clean (0001)-oriented α-Al2O3 surface, surface Al atom (bonded to 3 O, and to Br of the adsorbate; 0.5 Å above the adsorbate-free surface's top heavy atom) beside reacted SiBr4 (split into Br3Si (on Al and O) and Br (on Al)), coverage 0.73 per nm² by r²SCAN+rVV10 (remark: other products may be lower) → minimum bond distance r_min(Al–O) 1.76 Å, d_max(Al–O) 1.77 Å, length of the Al-Br bond to the adsorbed species 2.30 Å